Simulation summary

The (112̄0) face of brizziite (NaSbO₃) (d_slab = 8.0 Å) was studied in HSE06@PBE, where its valence band maximum below the vacuum level equals 8.25 eV.
A Ga atom occupying a Sn lattice site (Ga_{Sn}) in SnGeSiN₄ (space group P2₁/m) (sublattice concentration 1/4) was studied in PBE (remark: doubtful: the moment doesn't fit the electron count, so bands are partly filled on this k-mesh), where its calculated largest energy gap near the Fermi level equals 1.727 eV and its calculated occupied-unoccupied gap equals 0.000 eV.
Within r2SCAN, a (101̄0)-oriented ordered Hf₀.₅Zr₀.₅N surface (space group R3̄m) (d_slab = 5.5 Å) is found to have a WF of 3.88 eV.
ordered Mg₀.₇₅Zn₀.₂₅O (space group Pm3̄m) was studied in MACE-MPA-0 (machine-learned potential), where its ΔH_mix relative to MgO (Fm3̄m) and ZnO (Fm3̄m) equals -6.925 meV per atom.
NaLiCu₂TiSe₄ (space group P4̄2m) was studied in MACE-MPA-0 (machine-learned potential) (remark: doubtful: the cell and its end members may not have kept one structure), where its ΔH_mix relative to NaCu₃TiSe₄ (P4̄3m) and NaLi₃TiSe₄ (P4̄3m) equals -7.053 meV per atom.
Within PBEsol, a La atom occupying a Sr lattice site (La_{Sr}) in ordered Ba₀.₅Sr₀.₅O (space group C2/m) (11.1% La doping, in-plane biaxial strain of -3.6%, (112̄0) orientation (pseudocubic {110})) is found to have a calculated largest energy gap near the Fermi level of 2.090 eV and a calculated occupied-unoccupied gap of 0.000 eV.
Within PBE0@PBE, the (110) surface of Pb3SeTe2 (space group I4/mmm) (12.7 Å film) is found to have a valence band maximum below the vacuum level of 5.06 eV.
A (0001)-cut slab of ThCd₃ (about 10 Å thick, with zinc in place of the outermost cadmium) was studied in PBEsol (remark: doubtful), where its DOS within ~0.2 eV of E_F equals 0.629 states/eV per atom.
Sn3SiGeC3 (space group R3m) was studied in PBE, where its highest zone-center phonon frequency of the computed cell equals 564.4 1/cm and its ΔH_mix relative to Sn₃SiGe₄ (P4̄3m) and Sn₃SiC₄ (P4̄3m) equals 240.5 meV per atom.
Within vdW-DF-cx, HfTaSe₄ (space group P2/m) is found to have a calculated band gap of 0.00 eV.
A neutral vacancy on the Al sublattice (V_{Al}) in ordered Al₀.₅Ga₀.₅P (space group P4̄m2) (32-atom simulation cell, with respect to the elemental phases) was studied in PBE (remark: doubtful: it includes the strain energy of another functional's geometry), where its E_form equals 4.88 eV.
a (110)-oriented RuCoAl₂ surface (space group P4/mmm) (d_slab = 10.3 Å) was studied in r²SCAN+rVV10, where its DOS within ~0.2 eV of E_F equals 0.693 states/eV per atom.